Calculated properties

r2SCAN gives an O atom (bonded to 1 In, 2 Ga and 1 Zn; 2.88 Å from the defect) at interstitial H (charge -1; as H on metal; nearest metals Zn at 1.6 Å, In at 2.1 Å, Ga at 2.3 Å, Ga at 2.9 Å and Ga at 3.0 Å) in melt-quenched amorphous InGaZnO4 (quench rate 270 K/ps) (remark: such values missed their lab check; a learned potential made the glass; usually not the lowest form at this charge) a quadrupole coupling C_Q of ¹⁷O of -3.14 MHz and a field-gradient asymmetry η of 0.42.